Simulation summary

Within r²SCAN, GaSe$_3$Y$_4$ (Cmmm) is found to have a states at the Fermi level per eV per atom of its element (Y 4d) of 0.54, a states at the Fermi level per eV per atom of its element (Ga 4s) of 0.003, a states at the Fermi level per eV per atom of its element (Ga 4p) of 0.41 and a states at the Fermi level per eV per atom of its element (Se 4p) of 0.064.
GaIn$_2$Se$_4$Tl (I222) was studied in r2SCAN+rVV10, where its formation energy equals -0.62 eV per atom.